DFT results

1. clean W(110), reaction Hf(MeCp)2Me(OMe) → C14H19HfO* + H* (by C-H scission; Hf(MeCp)2Me(OMe) = methoxo(methyl)bis(methylcyclopentadienyl)hafnium) at a full inhibitor layer of trimethoxy(propyl)silane (bound by Si(nPr)(OMe)3 → SiC5H13O2* + CH2O* + ½ H2; 2.0 per nm²), 1.48 nm² supercell, gas pressure 10 Pa: transition-state theory on r2SCAN+rVV10 (remark: not checked against measurements; a product has no bond to the surface, and might desorb; assumes that the H is carried off; the reference layer relaxed to a lower form; with estimated vibrations) log10 of the net turnover frequency in s⁻¹ at 150 °C, neglecting competing reactions -12.4, log10 of the net turnover frequency in s⁻¹ at 250 °C, neglecting competing reactions -10.8, log10 of the net turnover frequency in s⁻¹ at 350 °C, neglecting competing reactions -9.8
2. a-SiO₂ with an OH site density of 4.1 sites/nm², reaction [C2F3O2]* + Ru(EtCp)2 → EtCp* + [C2F3O2]Ru(EtCp) (Ru(EtCp)2 = bis(ethylcyclopentadienyl)ruthenium) at a full inhibitor layer of CF3COOH (bound by CF3COOH + OH* → C2O2F3* + H2O; 3.4 per nm²), 1.45 nm² supercell, gas pressure 10 Pa: transition-state theory on rev-vdW-DF2//r2SCAN+rVV10 (remark: not checked against measurements; crowded by its periodic images; from a constrained structure, not a true saddle; one patch of a glass that a learned potential made; the slab has a lower form; with estimated vibrations) log10 of the net turnover frequency in s⁻¹ at 150 °C, neglecting competing reactions -36.6, log10 of the net turnover frequency in s⁻¹ at 250 °C, neglecting competing reactions -30.2, log10 of the net turnover frequency in s⁻¹ at 350 °C, neglecting competing reactions -25.9
3. bare Mo(110), reaction MoOCl4 → MoCl4* + O* at a full inhibitor layer of butylphosphonic acid (bound by BuPO3H2 → PC4H10O3* + ½ H2; 5.9 per nm²), 1.54 nm² cell, gas at 10 Pa: transition-state theory on optB88-vdW//r2SCAN+rVV10 (remark: not checked against measurements; each molecule is taken to wait as the bound ion; from a constrained structure, not a true saddle; its electronic state is in doubt; other bonds change too; the adsorbed precursor is ionized, so this holds only at about one per cell; the final products' energy is unknown; the inhibitors move aside, over an unknown barrier; the top may be a constrained point on the way into the layer; with estimated vibrations) log10 of the net turnover frequency in s⁻¹ at 250 °C, neglecting competing reactions -73.8, log10 of the net turnover frequency in s⁻¹ at 400 °C, neglecting competing reactions -54.8, log10 of the net turnover frequency in s⁻¹ at 550 °C, neglecting competing reactions -44.6
4. amorphous Si₃N₄ with 4.3 NH₂ and 4.3 NH per 100 Å² of surface, reaction N-H* + RuCpEt(CO)2 → N-RuEt(CO)2* + CpH (RuCpEt(CO)2 = dicarbonyl(cyclopentadienyl)(ethyl)ruthenium) at a full inhibitor layer of acetic acid (bound by AcOH + NH2* → C2H3O2* + NH3; 4.3 per nm²), less one molecule per cell,, 1.16 nm² supercell, gas pressure 10 Pa: transition-state theory on HSE06-D3(BJ)//r2SCAN+rVV10 (remark: not checked against measurements; its edge-sharing tetrahedra may be unusually reactive; one patch of a glass that a learned potential made; the slab has a lower form; with estimated vibrations) log10 of the net turnover frequency in s⁻¹ at 150 °C, neglecting competing reactions -22.0, log10 of the net turnover frequency in s⁻¹ at 250 °C, neglecting competing reactions -18.1, log10 of the net turnover frequency in s⁻¹ at 350 °C, neglecting competing reactions -15.4
5. clean Ru(0001), reaction RuCp2 → C10H9Ru* + H* (by C-H scission; RuCp2 = bis(cyclopentadienyl)ruthenium) at a full inhibitor layer of aniline (bound by aniline → C6H6N* + ½ H2; 1.9 per nm²), 1.57 nm² supercell, gas pressure 10 Pa: transition-state theory on r2SCAN+rVV10 (remark: not checked against measurements; assumes that the H is carried off; with estimated vibrations) log10 of the net turnover frequency in s⁻¹ at 150 °C, neglecting competing reactions 4.2, log10 of the net turnover frequency in s⁻¹ at 250 °C, neglecting competing reactions 4.2, log10 of the net turnover frequency in s⁻¹ at 350 °C, neglecting competing reactions 4.1
6. a-Al₂O₃ with an OH site density of 7.2 sites/nm², reaction O-H* + Mo(MeCp)(CO)2(NO) → O-Mo(CO)2(NO)* + MeCpH (Mo(MeCp)(CO)2(NO) = dicarbonyl(methylcyclopentadienyl)(nitrosyl)molybdenum) at a full inhibitor layer of bis(dimethylamino)dimethylsilane (bound by SiMe2(NMe2)2 + H* → SiC4H12N* + C2H7N; 1.8 per nm²), 1.11 nm² supercell, gas pressure 10 Pa: transition-state theory on rev-vdW-DF2//r2SCAN+rVV10 (remark: not checked against measurements; an unconfirmed saddle; one patch of a glass that a learned potential made; the slab has a lower form; with estimated vibrations) log10 of the net turnover frequency in s⁻¹ at 150 °C, neglecting competing reactions -23.8, log10 of the net turnover frequency in s⁻¹ at 250 °C, neglecting competing reactions -19.7, log10 of the net turnover frequency in s⁻¹ at 350 °C, neglecting competing reactions -16.9
7. amorphous HfO2 with 6.7 OH per nm², reaction O-[C6H11]* + Hf(NMe2)4 → O-Hf(NMe2)3* + [C6H11]NMe2 (Hf(NMe2)4 = tetrakis(dimethylamido)hafnium) at a full inhibitor layer of 3-hexyne (bound by hexyne + H* → C6H11*; 2.5 per nm²), less one molecule per cell,, 1.19 nm² cell, gas at 10 Pa: transition-state theory on ωB97M-V//r2SCAN+rVV10 (remark: not checked against measurements; an unconfirmed saddle; one patch of a glass that a learned potential made; the separated products may be too high; with estimated vibrations) log10 of the net turnover frequency in s⁻¹ at 150 °C, neglecting competing reactions -6.9, log10 of the net turnover frequency in s⁻¹ at 250 °C, neglecting competing reactions -6.9, log10 of the net turnover frequency in s⁻¹ at 350 °C, neglecting competing reactions -7.0
8. clean Cu(111), reaction FC6H4NH2 → C6H5FN* + H* (by N-H scission), 0.88 nm² supercell, gas pressure 10 Pa: transition-state theory on r2SCAN+rVV10 (remark: this method missed its lab check on sticking probabilities; assumes that the H is carried off) log10 of the net turnover frequency in s⁻¹ at 150 °C, neglecting competing reactions -2.0, log10 of the net turnover frequency in s⁻¹ at 250 °C, neglecting competing reactions -1.5, log10 of the net turnover frequency in s⁻¹ at 350 °C, neglecting competing reactions -1.3, log10 of the net turnover frequency in s⁻¹ at 450 °C, neglecting competing reactions -1.1
9. bare Co(0001), reaction [C6H5N]H* + HfCl4 → [C6H5N]HfCl3* + HCl at a full inhibitor layer of aniline (bound by aniline → C6H6N* + ½ H2; 2.0 per nm²), 1.47 nm² cell, gas at 10 Pa: transition-state theory on rev-vdW-DF2//r2SCAN+rVV10 (remark: not checked against measurements; from a constrained structure, not a true saddle; the separated products may be too high; the true top may be higher; with estimated vibrations) log10 of the net turnover frequency in s⁻¹ at 150 °C, neglecting competing reactions -2.3, log10 of the net turnover frequency in s⁻¹ at 250 °C, neglecting competing reactions 0.7, log10 of the net turnover frequency in s⁻¹ at 350 °C, neglecting competing reactions 2.6